First-principles data

crystal & method & remark & Cl–V pair migration energy along [1-10] (Ir sites) [eV] & Cl–V pair migration energy along [11-2] (Ir sites) [eV] \\
\hline
Cl diffusion along the Σ3 (111)[1-10] symmetric tilt grain boundary in fcc Ir & GGA-PBEsol & the same calculation in r2SCAN missed its lab check & 3.09 & 3.09 \\